[hybrid DFT (HSE06)] monoclinic HfO2 (P21/c), C on O's site next to interstitial H, on the O site with 4 Hf neighbours at a mean 2.20 Å, net spin 1 μB at charge 0 and 0 μB at charge -1, in a metastable form at charge 0 (remark: one charge is never the lowest (negative U); such values missed their lab check): reorganisation energy λ for q = 0, starting at the q = -1 equilibrium geometry = 1.03 eV, mean number of phonons emitted (Huang–Rhys factor) on relaxing in charge state 0 from the charge -1 geometry = 27, effective harmonic phonon energy of the q = 0 potential energy curve in the 0/-1 configuration coordinate diagram = 32 meV, reorganisation energy λ for q = -1, starting at the q = 0 equilibrium geometry = 1.07 eV, mean number of phonons emitted (Huang–Rhys factor) on relaxing in charge state -1 from the charge 0 geometry = 27, effective harmonic phonon energy of the q = -1 potential energy curve in the 0/-1 configuration coordinate diagram = 34 meV
[DD-r2SCAN] β-trisilicon tetranitride (P6₃/m, hexagonal), N_Si defect, net spin 1 μB at charge -4 and 0 μB at charge -5 (remark: one charge is never the lowest (negative U); the same atoms are lower as another defect; an unsure charge correction; such values missed their lab check): reorganisation energy λ for q = -4, starting at the q = -5 equilibrium geometry = 1.61 eV, mean number of phonons emitted (Huang–Rhys factor) on relaxing in charge state -4 from the charge -5 geometry = 36, effective harmonic phonon energy of the q = -4 potential energy curve in the -4/-5 configuration coordinate diagram = 41 meV, reorganisation energy λ for q = -5, starting at the q = -4 equilibrium geometry = 1.39 eV, mean number of phonons emitted (Huang–Rhys factor) on relaxing in charge state -5 from the charge -4 geometry = 29, effective harmonic phonon energy of the q = -5 potential energy curve in the -4/-5 configuration coordinate diagram = 44 meV